Calculated properties

La$_3$Al$_2$I$_2$ in P-1, neutral $\mathrm{v_{Al}}$ center (9-fold site), 28-atom supercell, elemental reference states by PET-MAD-S 1.6 (machine-learned potential) => formation energy E$_f$ 2.3 eV